First-principles data

Si3H8 adsorbed on Si-terminated CoSi2(111) precovered with 2.7 Me-amd per nm², 1.49 nm² cell, Me-amd: N,N'-dimethylacetamidinate / rev-vdW-DF2 (remark: this method missed its lab check on clean surfaces; the layer has a lower arrangement that the search missed; the clean surface's cell may differ in width) / change in adsorption energy from the clean surface (positive if weaker) 0.02 eV
H2* on Co/Si-terminated CoSi(100) with Si* preadsorbed at 13.7 nm⁻², supercell area of 1.17 nm² / optB88-vdW//rev-vdW-DF2 (remark: the same calculation in rev-vdW-DF2 missed its lab check on clean surfaces; it binds differently on the clean surface) / change in adsorption energy from the clean surface (positive if weaker) 0.51 eV
Ni(CO)4 adsorbed on Al/Ni-terminated NiAl(110) precovered with 5.3 CH3 per nm², 0.94 nm² cell / RPBE//rev-vdW-DF2 (remark: the same calculation in rev-vdW-DF2 missed its lab check on clean surfaces) / change in adsorption energy from the clean surface (positive if weaker) 0.61 eV
NO/Ir(111) with 1.9 EtCp nm⁻² preadsorbed, supercell area of 1.61 nm² / RPBE//rev-vdW-DF2 (remark: the same calculation in rev-vdW-DF2 missed its lab check on clean surfaces; the layer rearranges into a lower form than its reference; the clean surface's cell may differ in width) / change in adsorption energy from the clean surface (positive if weaker) 0.04 eV
OH adsorbed on a (110) molybdenum surface already carrying 2.3 acetylacetonate groups per square nanometer, 1.75 nm² cell, acac: acetylacetonate / RPBE//rev-vdW-DF2 (remark: the same calculation in rev-vdW-DF2 missed its lab check on clean surfaces; the layer rearranges into a lower form than its reference; the clean surface's cell may differ in width) / change in adsorption energy from the clean surface (positive if weaker) 0.25 eV
SiH3Cl adsorbed on Ru/Si-terminated CsCl-type RuSi(110) precovered with 3.1 PF3 per nm², supercell area of 0.97 nm² / r2SCAN+rVV10//rev-vdW-DF2 (remark: the same calculation in rev-vdW-DF2 missed its lab check on clean surfaces; it may split as it lands; an adsorbed state may be short-lived) / change in adsorption energy from the clean surface (positive if weaker) 0.42 eV
SiH3Cl adsorbed on Si-terminated Mo3Si(110) precovered with 17.7 F per nm², supercell area of 1.35 nm² / r2SCAN+rVV10//rev-vdW-DF2 (remark: the same calculation in rev-vdW-DF2 missed its lab check on clean surfaces; the surface itself rearranges; it binds differently on the clean surface) / change in adsorption energy from the clean surface (positive if weaker) 1.41 eV
Cu(P(CH3)3)(acac) adsorbed on Al-terminated θ-CuAl2(001) precovered with 15.9 Al per nm², 1.83 nm² cell, acac: acetylacetonate / rev-vdW-DF2 (remark: this method missed its lab check on clean surfaces; an adsorbed state may be short-lived; a bond is so stretched that an adsorbate may be little more than its pieces; the clean surface was searched harder than the layer; it binds differently on the clean surface) / change in adsorption energy from the clean surface (positive if weaker) 0.92 eV